Simulation summary

GaS multilayer (N = 4) with stacking sequence (AbbA)(BccB)(AbbA)(BaaB) (stacking listed bottom to top, anions in uppercase) was studied in r2SCAN+rVV10 (remark: not checked against measurements), where its mean on-site electrostatic potential of layer 2 with respect to that of layer 1 (layers labeled from the bottom) equals -4.4 mV, its Δne transferred upwards from layer 1 to layer 2 equals 0.50 ×10¹² cm⁻², its mean on-site electrostatic potential of layer 3 with respect to that of layer 2 (layers labeled from the bottom) equals 11.6 mV, its Δne transferred upwards from layer 2 to layer 3 equals -0.54 ×10¹² cm⁻², its mean on-site electrostatic potential of layer 4 with respect to that of layer 3 (layers labeled from the bottom) equals -6.6 mV and its Δne transferred upwards from layer 3 to layer 4 equals 0.03 ×10¹² cm⁻².